When an O vacancy near the interface of SiO2 on Si(110) (5.0 Å into the amorphous SiO2 from interface 1, total charge 0, reaction: Si-Si + H2 → Si-H + H-Si) is calculated with r²SCAN + transition-state theory with a kT/h prefactor (remark: one path at one site in one model; not checked against measurements), the log10 of the zero-point-corrected forward rate per second (at 125 °C) is -13.2, the log10 of the zero-point-corrected forward rate per second (at 400 °C) is -2.3, the log10 of the zero-point-corrected reverse rate per second (at 125 °C) is -18.2 and the log10 of the zero-point-corrected reverse rate per second (at 400 °C) is -5.2.
We ran r²SCAN + T-matrix and Boltzmann transport on C on N's site in wurtzite AlN (space group P63mc) (charge +5, C relaxed off the site, like an interstitial beside a vacancy, no free-carrier scattering, 1e20 defects/cm³) (remark: this method missed its lab check on dopants that give free carriers; the defect's scattering is probably a little low) and found that its mean phonon-defect scattering rate (2 THz) is 2.8 ns⁻¹, its mean phonon-defect scattering rate (3 THz) is 17 ns⁻¹, its mean phonon-defect scattering rate (4 THz) is 72 ns⁻¹, its mean phonon-defect scattering rate (6 THz) is 400 ns⁻¹, its mean phonon-defect scattering rate (8 THz) is 300 ns⁻¹ and its mean phonon-defect scattering rate (12 THz) is 270 ns⁻¹.
When the etch step *Al + *OH + HI(g) → *Al-I + H2O(g) (HI turning OH into H2O) on hydroxylated α-Al2O3(1-102) (4.1 nm⁻² terminal OH, 4.1 nm⁻² bridging OH) (cell area 1.22 nm²) is calculated with RPBE//r²SCAN+rVV10 (remark: not checked against measurements), the reaction energy (from the separated reactants to the separated products) is 0.19 eV, the reaction energy (from the separated reactants to the separated products, at the best site found) is -0.12 eV and the reaction energy (from the separated reactants to the adsorbed products, before desorption) is -0.62 eV.
When an ordered monolayer of the phosphonic acid C12H24F3O3P (R-PO(OH)2 → RPO3H* + ½ H2, R = 12,12,12-trifluorododecyl) on bare Co(0001) (3.17 molecules per nm², 1 per cell) is calculated with BEEF-vdW on rev-vdW-DF2 geometries (remark: not checked against measurements; uncertain by about 0.2 μB), the change in the ferromagnetic slab's spin moment on coating is 0.2 μB per molecule.
We ran DFT (r2SCAN) on a free-standing 2.97 nm thick (111) film of TaC (space group Fm-3m) (23 atomic layers, both faces Ta-terminated, 300 K, current along [1-21]) (remark: not checked against measurements) and found that its ballistic conductance per width is 19.0 G₀/nm, its ballistic conductance per cross-sectional area is 0.497 ×10¹⁵ S/m², its ratio to the bulk's ballistic conductance per area is 0.449 and its ratio to the bulk's conductivity (at the same constant relaxation time) is 0.298.
When a C atom (bonded to 3 H and O; one of 4 alike) of intact adsorbed Ge(OMe)4 on bare Cu(111) (coverage 1.14 per nm²) is calculated with r²SCAN ΔSCF on r²SCAN+rVV10 geometries (remark: not checked against measurements; at best metastable, as a reacted form is lower; the hole is probably overscreened in this small cell; a charge-transfer final state, so the main line may lie higher), the core-level C 1s binding-energy shift (relative to C bonded to 3 H and O in gaseous Ge(OMe)4, after adding the adsorbate-free surface's work function) is -1.21 eV and the final-state (screening) part of the C 1s shift (relative to C bonded to 3 H and O in gaseous Ge(OMe)4, after adding the adsorbate-free surface's work function) is -1.59 eV.
We ran hybrid DFT (HSE06) on a defect pair of a Mg substitutional on Ga and a vacant Ga site in β-Ga2O3 (Ga sites with 4 O ligands, mean bond length 1.84 Å, and 4 O ligands, mean bond length 1.84 Å, net spin moment 1 μB when the charge is +1 and 2 μB when it is 0, metastable geometry at charge 0) (remark: the same atoms are lower as another defect; one charge is never the lowest (negative U); the pair isn't bound at some charges) and found that its mass-weighted displacement ΔQ between the charge states (+1/0) is 3.77 amu^½ Å and its largest displacement of an atom between the charge states (+1/0) is 0.56 Å.
When an O atom (bonded to 1 In and 2 Ga; 2.86 Å from the defect) at an O vacancy (charge +2; the missing O was bonded to 2 Ga and 1 Zn; nearest metals Ga at 1.9 Å, Zn at 2.1 Å, Ga at 2.6 Å, Ga at 3.2 Å and Zn at 3.3 Å) in amorphous In-Ga-Zn oxide (In:Ga:Zn = 1:3:2) is calculated with DFT (r2SCAN) (remark: not checked against measurements; a learned potential made the glass; without the cell's charged background, about 0.2 eV higher per unit of positive charge; with the core hole its sign may differ), the initial-state O 1s binding-energy shift (relative to its element's mean in the defect-free film) is -0.03 eV and the initial-state O 1s binding-energy shift (relative to the same atom without the defect) is 0.25 eV.
We ran DFT (r2SCAN) on an O atom (bonded to 1 In and 3 Zn; 2.61 Å from the defect) at an O vacancy holding one H (charge +1; as H on metal; the missing O was bonded to 1 In and 3 Zn; nearest metals Zn at 1.9 Å, Zn at 2.0 Å, In at 2.3 Å, Zn at 2.6 Å and Zn at 3.4 Å) in amorphous In-Zn-O with In:Zn = 1:2 (remark: such values missed their lab check; a learned potential made the glass) and found that its quadrupole coupling C_Q of ¹⁷O is 1.90 MHz and its field-gradient asymmetry η is 0.53.
When Ta→Ir substitution (Ta in place of Ir) at the Σ3 (112)[1-10] symmetric tilt GB in CsCl-structure IrAl (0.88 nm² per solute atom) is calculated with DFT (PBEsol) (remark: not checked against measurements), the segregation energy from a substitutional site in bulk IrAl (negative if bound) (most stable site) is -1.08 eV.
When the surface reaction Al(CH3CH(CH2)CH3)F2(ads) → Al(CH3CH(CH2)CH3)F(ads) + F(ads) on aluminum-terminated NiAl(100) is calculated with RPBE//rev-vdW-DF2, the activation barrier from the adsorbed reactant is 0.29 eV and the energy of the transition state relative to the gas-phase reactant is -1.46 eV.
When a C atom (in C12H14O3Y; bonded to 3 C and Y; C-C 1.41 to 1.50 Å, C-Y 2.69 Å) of the adsorbed product of the step O-Y(MeCp)2* + O3 → O-Y(MeCp)(MeCpO3)* (earlier: Y(MeCp)3 binds at O-H and loses MeCp as MeCpH) on (101) surface of α-cristobalite SiO2 with a single-silanol density of 4.9 nm⁻² (surface coverage 0.61 nm⁻²) is calculated with r²SCAN+rVV10 (remark: the product may have lower forms), the height above the adsorbate-free surface's top heavy atom is 2.6 Å.
We ran r²SCAN with HSE06 band edges on Ge on Zn's site in Zn4SeS3 (space group P-43m) (an ordered alloy, in the growth that favours it most, with chemical potentials relative to the elements of 0 eV for Ge and -1.23 eV for Zn) (remark: not checked against measurements) and found that its formation energy with Fermi level at valence band top (charge +2) is -1.36 eV, its formation energy with Fermi level at valence band top (charge +1) is -0.06 eV, its formation energy with Fermi level at valence band top (charge 0) is 1.37 eV, its formation energy with Fermi level at valence band top (charge -1) is 4.58 eV, its formation energy with Fermi level at valence band top (charge -2) is 7.93 eV and its formation energy with Fermi level in mid gap is 1.37 eV.
We ran rev-vdW-DF2 on the reaction Rh(EtCp)(cod)* + O* → Rh(cyclo[CCH2CH2CHCHCH2CH2CH])(EtCp)* + OH* on Rh(100) (cod: 1,5-cyclooctadiene) (remark: this method puts whole depositions too far uphill; an adsorbed state has a lower form, perhaps behind a barrier; an adsorbate's ring lies on the surface, and has nearly left its metal) and found that its reaction energy (each species adsorbed separately) is -2.18 eV.
When the reactant-side complex (gas-phase ligand exchange, TiHI3 + BH3 → TiH2I2 + BH2I) (spin singlet) is calculated with PW6B95-D3(BJ)//ωB97X-D3(BJ) (remark: not checked against measurements), the enthalpy at 298 K relative to the separated reactants is -212.8 kJ/mol.
When vacant Ga site near the interface of pseudomorphic Al0.5Ga0.5N on GaN(0001) (6.2 Å from interface 1 on the GaN side, GaN (0001) (Ga face) meets Al0.5Ga0.5N, 4 N bonded site, E_F − E_VBM(GaN) = 0, elemental reference α-Ga) is calculated with DFT (r2SCAN) (remark: one site in one model; not checked against measurements), the formation energy (charge 0) is 7.45 eV, the formation energy (charge -1) is 8.39 eV, the formation energy (charge -2) is 9.73 eV and the formation energy (charge -3) is 11.49 eV.
We ran hybrid DFT (HSE06) on a Tc substitutional on Ti in rutile TiO2 (space group #136) (total spin moment of 1 μB in the +2 charge state and 2 μB in the +1 charge state) (remark: depends on the cell's size; the host also self-traps holes; such energies were too low in their lab check) and found that its vertical emission energy if radiative (hole capture at charge +1) is 0.51 eV and its vertical photoionization energy (hole release from charge +2) is 2.35 eV.
When atomic I adsorbed on Si-terminated tetragonal MoSi2(112) precovered with 14.5 O per nm² (1.24 nm² cell) is calculated with rev-vdW-DF2 (remark: the surface itself rearranges; the layer rearranges into a lower form than its reference; the layer has a lower arrangement that the search missed; may include a further rebuilding of the surface), the work function change on adsorption is -0.45 eV.
We ran DFT (r2SCAN) on an O atom (bonded to 2 Ga and 1 Zn; 3.94 Å from the defect) at interstitial H (charge +1; as a hydroxyl; nearest metals Ga at 2.3 Å, Zn at 2.6 Å, Zn at 2.6 Å, Ga at 3.1 Å and Zn at 3.1 Å) in amorphous Ga-Zn-O with Ga:Zn = 2:1 (remark: not checked against measurements; a learned potential made the glass; without the cell's charged background, about 0.2 eV higher per unit of positive charge; with the core hole its sign may differ) and found that its initial-state O 1s binding-energy shift (relative to its element's mean in the defect-free film) is 0.04 eV and its initial-state O 1s binding-energy shift (relative to the same atom without the defect) is 0.01 eV.
When gaseous TeOF4 (name: tetrafluorooxotellurium) is calculated with binary-encounter-Bethe (BEB) theory on Hartree-Fock orbitals with an ωB97M-V threshold (remark: this method missed its lab check), the peak total electron-impact ionization cross section is 8.03 Å².
When a surface O atom (bonded to 3 Hf, and to C of the adsorbate; 3.0 Å below the adsorbate-free surface's top heavy atom) beside intact adsorbed hexafluoroacetylacetone (enol) on F/a-HfO2 at 6.7 F atoms nm⁻² (surface coverage 0.84 nm⁻²) is calculated with r²SCAN ΔSCF on r²SCAN+rVV10 geometries (remark: its lab check passed, but had no case like this; one small patch, and a learned potential made the glass; the surface is metastable, as it has a lower form; a bond of the surface opens), the core-level O 1s binding energy (from the vacuum level of the adsorbate-free surface, calibrated to one measured line) is 537.39 eV, the core-level O 1s binding-energy shift (relative to the substrate's own line) is 1.76 eV, the initial-state part of the O 1s shift (relative to the substrate's own line) is 1.38 eV and the final-state (screening) part of the O 1s shift (relative to the substrate's own line) is 0.38 eV.
When a V_O–Al complex (2 Al in place of 2 Hf adjacent to the vacancy) near the HfO2/InGaZnO4 interface (both amorphous) (a-HfO2 side of interface 1, d = 5.7 Å) is calculated with DFT (r2SCAN) (remark: one site in one model; one charge is only metastable; the glass itself may hold the carrier; the defect moves or rebonds away from this site; the same calculation in HSE06 missed its lab check), the transition level above valence band of amorphous InGaZnO4 (+1/0) is 0.01 eV.
When a C atom (bonded to 3 H and Si; one of 3 alike) of intact adsorbed SiMe3(OH) on adsorbate-free Ir (111) facet (surface coverage 0.98 nm⁻²) is calculated with r²SCAN ΔSCF on r²SCAN+rVV10 geometries (remark: not checked against measurements), the core-level C 1s binding-energy shift (relative to C bonded to 3 H and Si in gaseous SiMe3(OH), after adding the adsorbate-free surface's work function) is -0.56 eV, the initial-state part of the C 1s shift (relative to C bonded to 3 H and Si in gaseous SiMe3(OH), after adding the adsorbate-free surface's work function) is 1.28 eV and the final-state (screening) part of the C 1s shift (relative to C bonded to 3 H and Si in gaseous SiMe3(OH), after adding the adsorbate-free surface's work function) is -1.84 eV.
When a Ru substitutional on Ga in GaP (charge -1, spin 1, about C3v symmetry, nucleus: Ga with 4 P at 2.37 to 2.38 Å, 3.73 Å from the atom with the most spin, mean of 3 alike) is calculated with hybrid DFT (HSE06) (remark: the ground state is unsure; the isotropic part lacks core polarization), the isotropic ⁶⁹Ga hyperfine coupling a is -14.0 MHz and the axial ⁶⁹Ga hyperfine coupling b (A∥ = a + 2b) is -0.82 MHz.
We ran DFT (r2SCAN) on cleavage fracture on a (100) plane decorated with F_N substitutional defects in TiN (space group #225) (2.79 F/nm² (1 per 4 in-plane primitive cells), charge-neutral cell, cleaved between planes 2.12 Å apart, Ti and N in the outermost layer of both faces) (remark: not checked against measurements) and found that its change in the rigid work of separation per F atom (from the pure crystal's) is -0.65 eV, its peak traction (in rigid separation) is 29.2 GPa and its relative change in the peak traction (from the pure crystal's) is -8.9 %.
When Co diffusing by the vacancy mechanism in ScAl (space group #221) (Al sublattice, paired with V_Al, rich limits at the elemental references or the onset of spontaneous vacancy formation, other compounds not considered) is calculated with optB86b-vdW on r²SCAN geometries (remark: the same calculation in r2SCAN missed its lab check; the whole cell distorts, so it may depend on the cell's size; an upper bound; diffusion in real samples may be far faster), the activation energy of diffusion with equilibrium vacancies (Sc-rich) is 2.81 eV and the activation energy of diffusion with equilibrium vacancies (Al-rich) is 3.76 eV.
When SiH2I on Si-terminated Mo3Si(110) with 3.7 preadsorbed N(CH3)2 per nm² (supercell area of 1.35 nm²) is calculated with r²SCAN+rVV10//rev-vdW-DF2 (remark: the same calculation in rev-vdW-DF2 missed its lab check on clean surfaces; the search may have missed a lower arrangement of the layer), the formation energy (against SiH4(g), HI(g) and H2(g)) is -1.94 eV.
When the SiH4 adsorbate on a Si/Ti-terminated (131) slab of C54-type TiSi2 (bulk axes a < b < c) is calculated with detailed balance with unit sticking on RPBE//rev-vdW-DF2 (remark: the same calculation in rev-vdW-DF2 missed its lab check on binding energies; some starts fell apart, so it may be short-lived), the log10 of the desorption rate constant in s⁻¹ (200 °C) is 11.6, the log10 of the desorption rate constant in s⁻¹ (300 °C) is 12.3 and the log10 of the desorption rate constant in s⁻¹ (400 °C) is 12.8.
We ran DFT (r2SCAN) on Sn-for-Rh substitution at the Σ5 (310)[001] symmetric tilt grain boundary in RhAl of CsCl type (replacing the least crowded rhodium atom, one solute atom for every 0.84 nm²) (remark: not checked against measurements) and found that its segregation energy from a substitutional site in bulk RhAl (negative if bound) is -2.64 eV.
We ran HISS on S on C's site next to interstitial H in 4H-SiC (space group P63mc) (on the quasi-cubic site of C, net spin 0 μB at charge +3 and 1 μB at charge +2) (remark: a lower electronic state was found; it has rearranged away from the named sites; one charge is never the lowest (negative U); the pair isn't bound at some charges; one vibration describes it poorly; such barriers missed their lab check, and real ones can be far lower) and found that its classical capture barrier from the configuration-coordinate curves (hole capture at charge +2) is 0.19 eV.
When an O atom (bonded to 4 In; 2.61 Å from the defect) at an O vacancy (charge +2; the missing O was bonded to 4 In; nearest metals In at 2.1 Å, In at 2.4 Å, In at 2.6 Å, In at 3.1 Å and In at 3.1 Å) in amorphous In-Zn oxide (In:Zn = 5:1) is calculated with LAK on r²SCAN geometries (remark: such values missed their lab check; a learned potential made the glass), the quadrupole coupling C_Q of ¹⁷O is -1.06 MHz.
We ran DFT (r2SCAN) on Mg on Zn's site next to N on O's site in InGaZnO4 (space group P2/m) (with its cations ordered, on the O site with 2 Ga + 2 Zn neighbours at a mean 1.99 Å, net spin 2 μB at charge +3 and 1 μB at charge +2, in a metastable form at charge +3) (remark: one charge is never the lowest (negative U); the pair isn't bound at some charges; one charge would lose its carrier to a band; from an extrapolated curve; such barriers missed their lab check, and real ones can be far lower) and found that its classical capture barrier from the configuration-coordinate curves (electron capture at charge +3) is 0.06 eV, its Marcus capture barrier (electron capture at charge +3) is 0.10 eV and its Marcus capture barrier (hole capture at charge +2) is 0.38 eV.